DFT results

BiMg [P-6m2], -2% biaxial strain in the (0001) plane / PBE / DOS within ~0.2 eV of EF 0.513 states/eV per atom / avg. Fermi velocity vF 10.68 10⁵ m/s
Mn2PCl [P3m1], no spin / LDA / DOS within ~0.2 eV of EF 0.956 states/eV per atom / avg. Fermi velocity vF 1.914 10⁵ m/s
BiAuLi2 [F-43m], at 2.5 GPa / rSCAN / DOS within ~0.2 eV of EF 0.096 states/eV per atom
Nb2Mo2Se3Te5, free-standing 2D crystal / r2SCAN / DOS within ~0.2 eV of EF 0.406 states/eV per atom
K2TeBrF6 [Fm-3m], at 1 GPa / PBEsol / DOS within ~0.2 eV of EF 0.359 states/eV per atom
NiFe3O4 [Pmmm], -2% biaxial strain in the (001) plane / LDA (remark: doubtful) / DOS within ~0.2 eV of EF 0.892 states/eV per atom / spin polarisation of the electronic states near the Fermi level -52.93 %
ordered Hf0.5Ti0.5Si2 [Amm2], -1.5% uniaxial strain along [001] / vdW-DF-cx (remark: doubtful: the average over energy may be far from the value at the Fermi level itself, and can even change the other way) / DOS within ~0.2 eV of EF 0.241 states/eV per atom
SnRh2Mn [Fm-3m], on the lattice of MnRh2Ge / LAK / DOS within ~0.2 eV of EF 0.244 states/eV per atom / avg. Fermi velocity vF 7.015 10⁵ m/s / spin polarisation of the electronic states near the Fermi level 61.66 % / maximum atom-resolved spin moment 3.887 μ_B
Ni6CoPt [P4/mmm] / PBEsol / DOS within ~0.2 eV of EF 1.457 states/eV per atom / spin polarisation of the electronic states near the Fermi level -71.59 % / maximum atom-resolved spin moment 1.770 μ_B
1T-TaS2 / LDA / DOS within ~0.2 eV of EF 0.453 states/eV per atom / avg. Fermi velocity vF 5.749 10⁵ m/s
NiCoV6 [Pm-3], +3% uniaxial strain along [001] / PBEsol / DOS within ~0.2 eV of EF 1.066 states/eV per atom / strain energy Es 11.28 meV atom⁻¹ / uniaxial tensile stress (negative in compression) 9.959 GPa
NbTaCN [Cm], -1.2% uniaxial strain along [100] / r2SCAN / DOS within ~0.2 eV of EF 0.506 states/eV per atom / avg. Fermi velocity vF 3.478 10⁵ m/s